Q: What does DFT-PBEsol give for CsCl-type CaTl [Pm-3m]?
A: The computed energy band gap is 0.00 eV.

Task: estimate the DFT-HSE06 result for BaSrTi₂N₄ [P4mm].
Answer: computed energy band gap 1.86 eV

Task: estimate the DFT-HSE06 result for Li₂Mg₂O₃ [P3̄m1].
Answer: computed energy band gap 6.11 eV

Task: estimate the DFT-PBE result for CsCdAs [P2₁3].
Answer: computed energy band gap 0.36 eV

Q: What does DFT-r2SCAN give for Na₂(NO₃)I [R32]?
A: The computed energy band gap is 3.08 eV.

Q: What does DFT-HSE06 give for NaAlO₂ [I4̄2d]?
A: The computed energy band gap is 5.89 eV.

Task: estimate the DFT-r2SCAN result for La₂(SO₄)₃ [C2/c].
Answer: computed energy band gap 5.14 eV

Task: estimate the DFT-HSE06 result for AlF₃ [P6/mmm].
Answer: computed energy band gap 10.14 eV
Experimentally, AlF3 (R-3c) has a band gap of 11.0 eV (approximate value).